Calculated properties

With r²SCAN on r²SCAN+rVV10 geometries, we obtain for a substrate-free HfO₂ film with a thickness of 6 cation layers, cut parallel to the (010) plane of the polar Pca21 crystal (c as the polar axis, 1 O removed from each side per 26 Å² cell, 2 Cl added for every O removed) (remark: not checked against measurements; the bare film is only metastable) a total-energy change per oxygen atom of the bare film replaced by 2 Cl, with uptake of HCl and release of H₂O (exothermic if negative) of -1.394 eV.
With PBEsol on r²SCAN+rVV10 geometries, we obtain for a substrate-free ZrO₂ film with a thickness of 6 cation layers, cut parallel to the (001) plane of the polar Pca21 crystal (polar along c, 1 N_O (positive face) and 1 F_O (negative face) per 27 Å² surface cell) (remark: not checked against measurements; rough, as the bare film leaves this phase) an energy change from the bare film (per pair of charges put on the faces, taking up HF and NH3 and giving off H2O, negative if favorable) of 2.093 eV.
With HSE06 on r²SCAN+rVV10 geometries, we obtain for a free-standing (100) film of 6 cation layers cut from antipolar orthorhombic (Pbca) Hf0.5Zr0.5O2 (indexed on a 10.0 × 5.2 × 5.1 Å cell, Hf and Zr in alternate planes, with 2 HCl taken up on each face per 27 Å² cell) (remark: not checked against measurements; the bare film is only metastable) a binding energy per adsorbed HCl relative to the pristine film (negative for favorable binding) of -1.645 eV.